[r²SCAN+rVV10] (100) surface of antipolar orthorhombic (Pbca) ZrO2, long axis a, with water at a chemical potential of -1.5 eV from a free molecule's energy at 0 K, lowest termination found (remark: not checked against measurements): water coverage = 7.5 H2O per nm²
[r²SCAN+rVV10] polar orthorhombic HfO2 (Pca2_1) (001) surface, polar axis c, with water at a chemical potential of -1.0 eV from a free molecule's energy at 0 K, lowest termination found, mean of both sides, with H⁺ taken off on the polarization's positive face and H⁺ added on its negative one (remark: not checked against measurements): water coverage = 7.6 H2O per nm²
[r²SCAN+rVV10] (001) surface of tetragonal (P42/nmc) Hf0.5Zr0.5O2, indexed on the primitive cell, with water at a chemical potential of -1.0 eV from a free molecule's energy at 0 K, lowest termination found (remark: not checked against measurements): water coverage = 7.8 H2O per nm²